Compound; System; Theory; Remark; Result
α-cristobalite SiO2(101) slab bearing 4.9 single silanols (≡Si-OH) per square nanometer of surface; band of the O-H stretch of weakly hydrogen-bonded OH bonded to Si (one mode per cell) at the reacting site after the step O-H* + GaMe3 → O-GaMe2* + CH4, 1.6 nm² supercell; r2SCAN+rVV10; "not checked against measurements; the product may have lower forms"; infrared intensity (per cell, field normal to the surface) 11 km/mol
bare non-crystalline InGaZnO4; "surface In atom (bonded to 3 O, and to F of the adsorbate; 0.7 Å below the adsorbate-free surface's top heavy atom) beside reacted NF3 (split into NO (with O from the slab, on O), F (on In and Zn) and 2 × F (on Ga)), surface concentration Γ = 0.86 nm⁻²"; PBEsol ΔSCF on r2SCAN+rVV10 geometries; "its lab check passed, but had no case like this; one small patch, and a learned potential made the glass; other products may be lower"; core-level In 3d5/2 binding-energy shift (relative to the substrate's own line) 0.85 eV
product complex for the gas-phase silylation reaction TiF4 + SiH2Cl2 → Ti(SiHCl2)F3 + HF; singlet state; ωB97X-D3(BJ); -; "Ti-F distance (bond that the reaction breaks) 2.25 Å; Ti-F Mayer bond order (bond that the reaction breaks) 0.26; H-Si distance (bond that the reaction breaks) 2.70 Å; H-Si Mayer bond order (bond that the reaction breaks) 0.00; Ti-Si distance (bond that the reaction forms) 2.57 Å; Ti-Si Mayer bond order (bond that the reaction forms) 0.91"
wurtzite GaN; Ga self-interstitial (Ga_{i}), spin state with total moment 0 μB for defect charge +3 and 1 μB for defect charge +2; r2SCAN + one-dimensional multiphonon theory with HSE06 coupling; "from an extrapolated curve; near or past the s-wave limit, so it only shows fast capture; such values missed their lab check badly, and real capture can be far faster"; direct multiphonon capture cross-section at 300 K (electron capture at charge +3) 2.4e-12 cm²
amorphous In-Ga oxide (In:Ga = 1:5); "Ga atom (bonded to 4 O; 3.37 Å from the defect) at interstitial H (charge -1; as a hydroxyl; nearest metals Ga at 2.6 Å, Ga at 2.6 Å, Ga at 2.7 Å, Ga at 2.8 Å and Ga at 2.8 Å)"; LAK on r2SCAN geometries; "such values missed their lab check; a learned potential made the glass; metals trap two of the electrons, and in HSE06 such forms are almost never as stable as charge +1; includes a lasting rearrangement of the glass"; quadrupole coupling C_Q of ⁷¹Ga -8.8 MHz
Si–Si bond-breaking reaction in H2O solution between the OH⁻ anion and a corner Si(OH)-Si unit of the H-saturated Si10 cage representing a silicon (111) facet; explicit solvation by 3 extra waters, 1 molar etchant, direct channel, not via an adduct; ωB97M-V/SMD//B3LYP-D4; "this method missed its lab check; a lower path may exist"; "Gibbs energy barrier at 25 °C (largest rise from the reactants or any minimum reached first) 80.5 kJ/mol; log10 of the Eyring rate per bond in s⁻¹ (25 °C, 1 mol/L of etchant) -1.3; log10 of the second-order Eyring rate constant per bond in L mol⁻¹ s⁻¹ (25 °C, dilute limit) 1.9"
gaseous IrO⁺; quintet, cation of: iridium monoxide; ωB97M-V//ωB97X-D3(BJ); the triplet is spin-contaminated, so the true gap may differ much; electronic energy of the triplet relative to the quintet 0.19 eV
gaseous ZrF3(py); name: trifluoro(pyridine)zirconium; ωB97M-V//ωB97X-D3(BJ); not checked against measurements; adiabatic electron affinity (the anion is rearranged) 1.68 eV
Langmuir–Hinshelwood step Al(CH3)3F* + MoF5* → Al(CH3)2F* + Mo(CH3)F5* on Mo(321); -; rev-vdW-DF2; "this method missed its lab check; a bond is so stretched that an adsorbate may be little more than its pieces; the barrier may be far too high, as the path may not begin at the reactant's lowest pose; only an estimate, as no saddle converged"; activation barrier from the separately adsorbed reactants 1.17 eV
5-layer stack of BN in Ab Bc Ab Bc Cb stacking; bottom-up stacking notation, uppercase anions; LDA; not checked against measurements; "spacing between the facing atomic planes of layers 1 and 2 (from the bottom) 3.227 Å; spacing between the facing atomic planes of layers 2 and 3 (from the bottom) 3.228 Å; spacing between the facing atomic planes of layers 3 and 4 (from the bottom) 3.230 Å; spacing between the facing atomic planes of layers 4 and 5 (from the bottom) 3.254 Å"
In-Ga-Zn oxide (amorphous, 1:3:6 metal atomic ratio); "O atom (bonded to 1 Ga and 2 Zn; 2.64 Å from the defect) at interstitial H (charge +1; as a hydroxyl; nearest metals Ga at 2.4 Å, Zn at 2.6 Å, Zn at 2.7 Å, Zn at 2.8 Å and Ga at 3.2 Å)"; LAK on r2SCAN geometries; "such values missed their lab check; a learned potential made the glass"; quadrupole coupling C_Q of ¹⁷O 3.72 MHz
gas-phase reaction B(nBu)Cl2 → BCl2 + nBu; -; a collision-limit estimate on ωB97M(2)//PBE0-D3(BJ); not checked against measurements; "log10 of an upper bound on the high-pressure rate constant in s⁻¹ (200 °C) -28.5; log10 of an upper bound on the high-pressure rate constant in s⁻¹ (300 °C) -20.0; log10 of an upper bound on the high-pressure rate constant in s⁻¹ (400 °C) -14.0"
gaseous OsF2; name: osmium difluoride; ωB97M-V//ωB97X-D3(BJ); -; "change in the cation's energy on relaxing from the neutral's geometry -0.09 eV; change in the anion's energy on relaxing from the neutral's geometry -0.03 eV"
gas-phase reaction Si(CH3)3(OC(CH3)(CHC(CH3)(O))) → Si(CH3)3(OC(CH2)(CHC(CH3)(O))) + H; -; a collision-limit estimate on CCSD(T)//PBE0-D3(BJ) with Lindemann falloff; not checked against measurements; log10 of an upper bound on the rate constant in s⁻¹ (300 °C, in 100 Pa of N2) -16.9
hydrogen-passivated Si(100)-2×1 surface with one hydrogen atom on each dimer atom; etch step (*Si)2(*SiH)Si(OH) + HF(g) → (*Si)(*SiH)SiF(OH) + *SiH (HF breaking the Si-Si back bond), 1.18 nm² supercell; HSE06-D3(BJ)//r2SCAN+rVV10; "r2SCAN+rVV10 missed its lab check on barriers; a lower path may exist"; "activation barrier (from the adsorbed state) 1.98 eV; transition-state energy (relative to the separated reactants) 1.48 eV; reverse barrier 2.07 eV"
free-standing (001) slab of tetragonal (P42/nmc) HfO2 with 6 cation layers; clean surfaces, biaxial strain ε = -1.5%, indices of the 3.6 × 3.6 × 5.2 Å bulk cell; HSE06 on r2SCAN+rVV10 geometries; "this method missed its lab check; the k-mesh can miss a band edge"; ionisation energy (from the bulk band edge, mean of both faces) 9.05 eV